First-principles data

gaseous FeI2⁻, quartet, anion of: iron diiodide | ωB97X-D3(BJ) | Fe–I distance (center to ligand): 2.512 Å | I–Fe–I angle: 179 °